Computed values

## Sc2MnFeCGe2 [Cm], (010)-oriented surface, 3.7 Å film
HSE06 results
remark: doubtful
E_vac − E_F: 4.13 eV

## IrRh2Al3 [P4/mmm], (101) surface, 11.3 Å film
LDA results
E_vac − E_F: 4.27 eV

## MgZrN2, (001) film, about 11 Å thick ({11-20} on the underlying hexagonal axes), with Cu for the outermost Mg
PBEsol results
remark: doubtful
E_vac − E_F: 3.46 eV

## LaYAgZn [F-43m], (110) surface, 12.9 Å film
r2SCAN results
E_vac − E_F: 3.14 eV

## TaNb10 [C2/m], (100)-oriented surface, 16.2 Å film
r2SCAN+SOC results
E_vac − E_F: 3.96 eV

## HfZr2Zn3 [P4/mmm], (101)-oriented surface, 12.4 Å film
HSE06 results
E_vac − E_F: 3.86 eV

## Ta7Mo [I4/mmm], (100) surface, 9.2 Å film
PBEsol results
E_vac − E_F: 4.79 eV

## PdAg [P-6m2], (11-20) surface, 8.4 Å film
HSE06 results
E_vac − E_F: 4.46 eV

## TiTaMo2 [Cmcm], (010)-oriented surface, 8.9 Å film
r2SCAN+SOC results
E_vac − E_F: 4.62 eV

## LaZnSi [P63/mmc], (11-20) surface, 8.3 Å film
PBEsol results
E_vac − E_F: 3.52 eV

## RhPdAs [P-62m], (10-10)-oriented surface, 16.7 Å film
PBEsol results
E_vac − E_F: 4.76 eV

## BaIn2Ir4Sn4 [I-42m], (100)-oriented surface, 10.6 Å film
r2SCAN+D3(BJ) results
E_vac − E_F: 4.21 eV

## Rh2B, (001)-cut slab, about 8 Å thick, with Pd for the outermost Rh
PBEsol results
E_vac − E_F: 4.94 eV

## PtGeTe [P2_13], (001)-oriented surface, 6.3 Å film
r2SCAN results
E_vac − E_F: 4.44 eV

## Sc5HfN4 [C2/m], (100) surface, 13.4 Å film
r2SCAN results
E_vac − E_F: 2.55 eV

## Zr4Ag3 [I4/mmm], (100)-oriented surface, 6.7 Å film
LDA results
E_vac − E_F: 3.21 eV